Simulation summary

Q: What does GGA-PBEsol give for magnesium platinum antimonide (Mg2Pt9Sb) [P4/mmm]?
A: The density of states within about 0.4 eV of the Fermi level is 0.600 states/eV per atom.

Q: What does r²SCAN+D3(BJ)-ATM give for V_As[0] (site 4 of 7) in indium gallium aluminum arsenide (InGa5AlAs7) [R3m] (simulation box of 42 atoms) (remark: doubtful)?
A: The net spin moment of the cell is 0.111 μB and the largest spin moment on one atom is 0.019 μB.